Q: What does PET-OMAD-S (machine-learned potential) give for MgSnTe2 [R-3m]?
A: The lowest optical phonon frequency at Γ (imaginary shown as negative) is 47.06 1/cm.

Task: estimate the r2SCAN result for CdMgPd3Si [R3m] (-0.8% [1-100] uniaxial strain).
Answer: lowest optical phonon frequency at Γ (imaginary shown as negative) -43.48 1/cm

Task: estimate the PET-OMAD-S (machine-learned potential) result for Al4As4GaN [I-4].
Answer: lowest optical phonon frequency at Γ (imaginary shown as negative) 105.3 1/cm

Q: What does PBEsol give for CdCs2La2S6Zn [Amm2]?
A: The lowest optical phonon frequency at Γ (imaginary shown as negative) is 32.31 1/cm, the orientationally averaged electronic relative permittivity ε_r,∞ is 4.854 and the long-wavelength index of refraction (isotropic average) is 2.203.

Q: What does r2SCAN+D3(BJ) give for Hf2S4Se4TiZr [C2/m]?
A: The lowest optical phonon frequency at Γ (imaginary shown as negative) is 27.34 1/cm.

Q: What does HSE06 give for As2Cs3Na2Rb [P3m1]?
A: The lowest optical phonon frequency at Γ (imaginary shown as negative) is 24.18 1/cm.

Q: What does r2SCAN+D3(BJ) give for sulphur (S) [P3_221]?
A: The lowest optical phonon frequency at Γ (imaginary shown as negative) is 23.79 1/cm.

Q: What does PET-OMat-S (machine-learned potential) give for Ca2NiPdZn [Imm2] (under biaxial strain of +3% in the (001) plane)?
A: The lowest optical phonon frequency at Γ (imaginary shown as negative) is 93.91 1/cm.

Q: What does MACE-MPA-0 (machine-learned potential) give for GeTa2Ti3 [R-3m]?
A: The lowest optical phonon frequency at Γ (imaginary shown as negative) is -63.57 1/cm.

Q: What does BEEF-vdW give for InPdPtSc [F-43m]?
A: The lowest optical phonon frequency at Γ (imaginary shown as negative) is 80.71 1/cm.

Q: What does PET-MAD-S 1.6 (machine-learned potential) give for Na4TlI5 [Immm]?
A: The lowest optical phonon frequency at Γ (imaginary shown as negative) is 23.27 1/cm.

Task: estimate the PET-MAD-S 1.6 (machine-learned potential) result for Bi2CdK2Sn [P3m1].
Answer: lowest optical phonon frequency at Γ (imaginary shown as negative) 23.28 1/cm

Task: estimate the PBEsol result for Mg5Se2Te4Zn [P3m1].
Answer: lowest optical phonon frequency at Γ (imaginary shown as negative) 22.55 1/cm, orientationally averaged electronic relative permittivity ε_r,∞ 5.919 and long-wavelength index of refraction (isotropic average) 2.433

Task: estimate the r2SCAN result for AgAsBa2O6 [I4/m].
Answer: lowest optical phonon frequency at Γ (imaginary shown as negative) 105.9 1/cm

Task: estimate the PBEsol result for CaGe2Se4Sr [P2/m] (under biaxial strain of -1.2% in the (001) plane).
Answer: lowest optical phonon frequency at Γ (imaginary shown as negative) 50.88 1/cm, orientationally averaged electronic relative permittivity ε_r,∞ 10.62 and long-wavelength index of refraction (isotropic average) 3.258

Task: estimate the PBEsol result for CuNbVO6 [P1].
Answer: lowest optical phonon frequency at Γ (imaginary shown as negative) 94.63 1/cm